First-principles data

We ran PET-MAD-S 1.6 (machine-learned potential) on Cs3RbTl2Cl10 in Pmm2 and found that its highest zone-center phonon frequency of the computed cell is 300.3 cm⁻¹.
When WCoPt2 in Cmcm is calculated with EAM (force field), the highest zone-center phonon frequency of the computed cell is 219.4 cm⁻¹ and the mixing energy relative to WCo3 and WPt3 in the P63/mmc structure is -89.11 meV/atom.
When AgBC4P3N in R3m is calculated with PET-MAD-S 1.6 (machine-learned potential), the highest zone-center phonon frequency of the computed cell is 2210 cm⁻¹.
When Mo2W2Pd7Pt in Pmm2 is calculated with EAM (force field), the highest zone-center phonon frequency of the computed cell is 193.7 cm⁻¹ and the mixing energy relative to MoWPt4 and MoWPd4 in the Pmmn structure is -4.130 meV/atom.
We ran PET-OMat-S (machine-learned potential) on Ge7Sb in R3m and found that its highest zone-center phonon frequency of the computed cell is 156.7 cm⁻¹.
When Sn6PbGeSi4 in C222 is calculated with GFN1-xTB (tight binding), the highest zone-center phonon frequency of the computed cell is 345.7 cm⁻¹.
When Ba2Sc2Cu2TeSe5 in Amm2 is calculated with MACE-MPA-0 (machine-learned potential), the highest zone-center phonon frequency of the computed cell is 234.8 cm⁻¹ and the mixing energy relative to BaScCuTe3 and BaScCuSe3 in the Cmcm structure is 16.20 meV/atom.
When MgZnGe4O10 in C2 is calculated with MACE-MPA-0 (machine-learned potential), the highest zone-center phonon frequency of the computed cell is 815.2 cm⁻¹ and the mixing energy relative to MgGe2O5 and ZnGe2O5 in the C2/c structure is -0.852 meV/atom.
When Pb2TeO5 in C2/m is calculated with MACE-MPA-0 (machine-learned potential), the highest zone-center phonon frequency of the computed cell is 734.8 cm⁻¹.
When Ba3La6CoCu2 in P-31m is calculated with PET-OMat-S (machine-learned potential), the highest zone-center phonon frequency of the computed cell is 139.0 cm⁻¹.
We ran hybrid DFT (HSE06) on NaPb4B3N6 in Im-3m and found that its highest zone-center phonon frequency of the computed cell is 1668 cm⁻¹, its ν (Hill average) is 0.291, its polycrystalline longitudinal sound velocity is 4.233 km s⁻¹, its speed of sound (shear waves, polycrystal) is 2.298 km s⁻¹ and its Debye temperature (elastic) is 306.2 K.
When MnSbO4 in P2/c is calculated with SevenNet-0 (machine-learned potential), the highest zone-center phonon frequency of the computed cell is 623.4 cm⁻¹.